Q: What does r2SCAN give for Rh segregated to the coincidence interface between Cu(111) and Ru(0001) (A = 0.72 nm² per solute, coincidence lattice of 13:12 surface meshes, azimuthal rotation 16.1°, Ru strained by -2.7% and -2.7%) (remark: not checked against measurements; an idealized interface, with no sites tried inside the Ru; the conductor would break within itself first)?
A: The E(solute on Ru fracture surface) − E(substitutional solute in bulk Cu) is 0.95 eV.

Task: estimate the r2SCAN result for Li at the Cu/TiN coincidence phase boundary with (111) planes facing each other and N-terminated TiN (interfacial solute density of one atom per 0.66 nm², 4:3 surface cells in coincidence at 30°, TiN side strained by -2.4% and -2.4%) (remark: not checked against measurements; an idealized interface, with no sites tried inside the TiN).
Answer: free-surface segregation energy of a solute from a substitutional site in bulk Cu to the TiN fracture surface (negative if bound) -3.04 eV

Q: What does r2SCAN give for Y at the coincidence heterointerface formed by Ta-terminated trigonal Ta2N(0001) and Cu(111) (interfacial solute density of one atom per 0.72 nm², 13:9 surface cells in coincidence at 13.9°, Ta2N side strained by -1.2% and -1.2%) (remark: not checked against measurements; an idealized interface, with no sites tried inside the Ta2N; the conductor would break within itself first)?
A: The E_seg^FS, solute from a bulk substitutional site in Cu to the Cu fracture surface (negative = binding) is -1.69 eV.

Q: What does r2SCAN give for Ga segregant at the N-terminated Cu(111)/WC-type TaN(0001) coincidence interface (interfacial solute density of one atom per 0.66 nm², 4:3 surface cells in coincidence at 30°, TaN side strained by -0.6% and -0.6%) (remark: not checked against measurements; an idealized interface, with no sites tried inside the TaN; the fracture surfaces are metastable)?
A: The E_seg^FS, solute from a bulk substitutional site in Cu to the Cu fracture surface (negative = binding) is -0.48 eV.

Task: estimate the r²SCAN+rVV10 result for In at the Cu(111)/h-BN interface (coherent, 2 BN layers) (interfacial solute density of one atom per 0.66 nm², 1:1 surface cells in coincidence at 0°, BN side strained by 0.7% and 0.7%) (remark: not checked against measurements; an idealized interface, with no sites tried inside the BN).
Answer: E_seg^FS, solute from a bulk substitutional site in Cu to the Cu fracture surface (negative = binding) -1.26 eV

Q: What does r2SCAN give for Au dopant at the fcc-Cu Σ17[001](410) STGB (solute concentration at the boundary of 1 atom/0.79 nm²) (remark: not checked against measurements)?
A: The E_seg^FS (substitutional site in bulk Cu → most stable site on either fracture surface, negative = bound) is -0.69 eV.